DFT results

1. SiMe4 adsorbed on bare monoclinic ZrO2(-111), associative (non-dissociative) adsorption at 0.75 nm⁻²: r2SCAN+rVV10 shortest interfacial H-Zr bond, adsorbate H to substrate Zr 2.62 Å